Simulation summary

We ran HSE06 on chromium titanium aluminum carbide (P63/mmc) and found that its near-Fermi-level density of states (DOS, window half-width ≈ 0.4 eV) is 0.260 states/eV per atom, its spin polarization near EF is 17.98 % and its largest local magnetic moment (spin contribution) is 2.142 μ_B.
We ran r2SCAN on ordered Hf0.25Ti0.75Se2 (C2/m) (+0.75% isotropic strain within the (001) plane) (remark: doubtful: the average over energy may be far from the value at the Fermi level itself, and can even change the other way) and found that its near-Fermi-level density of states (DOS, window half-width ≈ 0.4 eV) is 0.203 states/eV per atom.
When ZrCoSi (Pnma) is calculated with rVV10, the near-Fermi-level density of states (DOS, window half-width ≈ 0.4 eV) is 0.714 states/eV per atom.
When ordered BaSn0.75Ge2.25 (Cm) (under uniaxial strain of +1.6% in the [001] direction, other dimensions fixed) is calculated with HSE06, the near-Fermi-level density of states (DOS, window half-width ≈ 0.4 eV) is 0.347 states/eV per atom, the E_strained − E_unstrained is 1.637 meV atom⁻¹ and the stress along the uniaxial loading direction (positive for tension) is 1.169 GPa.
We ran PBEsol on MnIrPt6 (I4/mmm) (+1.2% biaxial strain in the (001) plane) and found that its near-Fermi-level density of states (DOS, window half-width ≈ 0.4 eV) is 1.062 states/eV per atom, its largest local magnetic moment (spin contribution) is 3.950 μ_B, its E_strained − E_unstrained is 4.375 meV atom⁻¹ and its average in-plane stress (tensile positive) is 3.830 GPa.
We ran HSE03 on PtNi3S6 (R32) and found that its near-Fermi-level density of states (DOS, window half-width ≈ 0.4 eV) is 0.465 states/eV per atom.
We ran PBEsol on D022 VPt3 (I4/mmm) (no spin) and found that its near-Fermi-level density of states (DOS, window half-width ≈ 0.4 eV) is 1.006 states/eV per atom and its energy difference E − EFM (reference initialized as FM) is 4.75 meV per V atom.
We ran LDA on CoPtNi2Si4 (Fmm2) (I4mm order with 100% unlike pairs) and found that its near-Fermi-level density of states (DOS, window half-width ≈ 0.4 eV) is 0.410 states/eV per atom.